DFT results

* TaNbCN in R-3m, R-3m-ordered, unlike-pair fraction 12%: PET-MAD-S 1.6 (machine-learned potential) energy difference ΔE with respect to the R-3m arrangement having 25% dissimilar-atom pairs 3.386 meV atom⁻¹
* CaZnO<sub>2</sub> in R-3m, R3m-ordered, unlike-pair fraction 50%: r2SCAN energy difference ΔE with respect to the R-3m arrangement having 25% dissimilar-atom pairs -9.931 meV atom⁻¹
* ScAlN2 in R-3m, R-3m order with 12% unlike pairs: rev-vdW-DF2 (remark: doubtful: it includes the strain energy of another functional's geometry) energy difference ΔE with respect to the R-3m arrangement having 25% dissimilar-atom pairs 2.794 meV atom⁻¹